DFT results

When Pt2CuSn [P4/mmm] is calculated with r²SCAN, the shear elastic modulus is 62 GPa and the Young's modulus is 168 GPa.